Crystal & System & Theory & Remark & Result \\
\hline
bare W(110) vs. amorphous Si$_3$N$_4$, NH$_2$ and NH densities 4.3 and 4.3 nm⁻² & initial uptake of MoOF4 after the inhibitor acetylacetone (enol) (100 Pa; a layer with a one-molecule gap in each cell wherever it stays), P$_{prec}$ = 10 Pa & transition-state theory on r2SCAN+rVV10 (no better than guessing on published processes) & this method missed its lab check on sticking probabilities; first steps on ideal surfaces, not a film's selectivity; one patch of a glass that a learned potential made; the slab has a lower form; this approach missed its lab check on selectivity; uptake on W(110) may be too high & log10 of the uptake selectivity for W(110) over Si$_3$N$_4$ (ratio of rates) at 250 °C 0.0; log10 of the uptake selectivity for W(110) over Si$_3$N$_4$ (ratio of rates) at 400 °C 0.0; log10 of the uptake selectivity for W(110) over Si$_3$N$_4$ (ratio of rates) at 550 °C 8.0 \\
bare Pt(111) & reaction Mo(NMe2)4 → C8H23MoN4* + H* (by C-H scission; Mo(NMe2)4 = tetrakis(dimethylamido)molybdenum), 1.07 nm² cell & rev-vdW-DF2//r2SCAN+rVV10 & r2SCAN+rVV10 missed its lab check on barriers & ΔE‡ (from the adsorbed state) 0.81 eV \\
In-substituted GaN in the layered hexagonal phase, kept flat, with In at 33.3% cation-site occupancy & epitaxially strained to the (0001) plane of the wurtzite phase at +1% biaxial strain, single Ga$_{32}$In$_{16}$N$_{48}$ SQS & HSE06 on r2SCAN+rVV10 geometries & not checked against measurements & valence band maximum relative to that of the wurtzite film, aligned at the anions -0.01 eV; energy of the lowest unoccupied state measured from the wurtzite film's, with the anions as the common reference 0.21 eV \\
a-In–Ga–Zn–O with cation ratio In:Ga:Zn = 1:3:2 & O atom (neighbours Ga at 1.88 Å (which has 4 O), Ga at 1.93 Å (5 O), Zn at 1.93 Å (4 O)), defect-free, melt-quenched sample 1 & HSE06 ΔSCF on r2SCAN geometries & not checked against measurements; a learned potential made the glass & oxygen 1s core-level binding energy minus its mean value in the film without defects 0.46 eV \\
gas-phase dissociative electron attachment e⁻ + HfCp(OMe) → HfCp + OCH3⁻ & - & B2GP-PLYP-D3(BJ)//ωB97X-D3(BJ) & not checked against measurements; spin-contaminated & 0 K thermochemical threshold energy 3.89 eV \\
hydroxylated α-Al2O3(0001), with 5.1 terminal OH and 5.1 bridging OH per nm² & reaction O-H* + HfCl4 → O-HfCl3* + HCl (first ligand exchange), slab area 1.37 nm² per cell & RPBE//r2SCAN+rVV10 & not checked against measurements & E$_{rxn}$ (non-interacting reactants to non-interacting products) 1.34 eV; energy of the adsorbed products relative to the separated reactants, prior to desorption 2.01 eV; desorption energy E$_{des}$ of the gaseous product -0.66 eV \\
nitrogen at the Σ5 (310)[001] symmetric tilt grain boundary in fcc rhodium & site of lowest segregation energy, one solute atom per 0.91 nm² & r²SCAN & - & nearest Rh neighbour distance from the N solute 1.96 angstrom; Bader charge of the N solute -0.85 e; nitrogen solute atomic volume from Voronoi analysis 9.8 Å³ \\
Si(OSiH$_3$)$_2$(OH)–OSiH$_3$ + H2O (aqueous Si–O cleavage assisted by HF, SiO$_2$ cluster model) & plus 3 explicit H2O, etchant conc. 1 M, proceeding associatively & ωB97M-V/C-PCM//B3LYP-D4 & this method missed its lab check; the change with temperature is unreliable & per-bond log10 TST rate (rate in s⁻¹) for 1 M etchant at T = 80 °C -3.2 \\
the reaction Ti(CH3CH(CH2)CH3)F3* → Ti(CH3C(CH2)CH3)F3* + H* on Al-terminated γ-TiAl(110) & - & optB88-vdW//rev-vdW-DF2 & the same calculation in rev-vdW-DF2 missed its lab check; the barrier may be too low, as DFT didn't follow the whole path & forward barrier E$_a$,fwd, referenced to the adsorbed reactant 0.51 eV \\
H$_2$* → 2 H* on SiCl-precovered Mo(321) (5.4 SiCl/nm²) & cell cross-section 1.11 nm^2 & harmonic transition-state theory on RPBE//rev-vdW-DF2 & an adsorbed state may be short-lived; the layer is metastable & log10 of the reverse rate constant in s⁻¹ at 300 °C, per site at unit coverages 5.4 \\
polar orthorhombic (Pca21) Hf0.5Zr0.5O2 with Ge on 3.12% of the cation sites and uncompensated vacancies on 1.56% of the O sites & stress-free, one quasi-random Zr16Hf15GeO63 cell, single domain, axis 1 the long one and 3 along the polarization as counted from fluorite & GGA-PBEsol & not checked against measurements & C11 357 GPa; C22 360 GPa; C33 353 GPa; C23 117 GPa; C13 106 GPa; C12 136 GPa \\
4H-SiC(000$\bar{1}$) with one C–H bond at every outermost C atom & band of the C-H stretch of CH bonded to three Si (12 modes per cell), supercell cross-section 1.0 nm² & rev-vdW-DF2 & - & intensity-weighted ⟨ν̃_harm⟩ 2903 cm-1 \\
germanium (Ge) & Ni substitutional, total magnetic moment 1 μB for q = -1 and 2 μB for q = -2 & r²SCAN & the spin is unsure; such values missed their lab check & emission bandwidth at 0 K for hole capture by a center of charge -2 0.04 eV \\
gaseous HfOBr2 & name: dibromooxohafnium & binary-encounter-Bethe (BEB) theory on Hartree-Fock orbitals with an ωB97M-V threshold & not checked against measurements; Hartree-Fock's electronic state may differ from DFT's & electron-impact TICS at 12 eV 0.153 Å²; electron-impact TICS at 15 eV 2.01 Å²; electron-impact TICS at 20 eV 5.29 Å²; electron-impact TICS at 30 eV 9.15 Å²; electron-impact TICS at 50 eV 12.0 Å²; electron-impact TICS at 70 eV 12.6 Å² \\
wurtzite AlN with In on 16.7% of the cation sites & (0001) film at +1% biaxial strain, one quasi-random Al40In8N48 cell, single domain & r²SCAN & not checked against measurements & C11 347 GPa; C12 119 GPa; C13 102 GPa; C33 335 GPa; C44 108 GPa \\
gaseous Ga2(C4H7O3)2(Me)4 in the saturated vapor over solid Ga2(C4H7O3)2(Me)4 (C4H7O3 has SMILES COC(=O)C(C)[O-]) & molecular solid, space group: P21/c, formula units per primitive cell: 2 & PBE0-D4//rev-vdW-DF2 & the same calculation in rev-vdW-DF2 missed its lab check on differences between like compounds; melting and decomposition are ignored; this method overstates metal-organics' vapor pressures, on average over tenfold & vapour-phase mole fraction at the temperature where the vapour pressure reaches 1 Torr 0.96 \\